{"formula": "TaNbCo(110) surface", "sg": "No. 69", "case": "4.3 Å thick", "xc": "HSE06 hybrid DFT", "vacuum work function [eV]": 4.1}
{"formula": "NbVMn2", "case": "(110) surface slab, ≈10 Å thick, Mn → Fe substitution at the outermost Mn sites", "xc": "DFT (PBEsol)", "vacuum work function [eV]": 4.5}